DFT (PBEsol) run on hexagonal ordered Nb2In0.5Ga0.5C (space group P-6m2), point defect V_In^×, vs. pure elements, 32 atoms/cell finished: formation energy E_f = 2.40 eV
r²SCAN+D3(BJ) run on triclinic Rb3RhF6 (space group P-1), point defect V_Rb^× (7-fold site), cell size N_atoms = 30 finished: cell spin magnetic moment = 1 μ_B, largest local magnetic moment (spin contribution) = 0.322 μ_B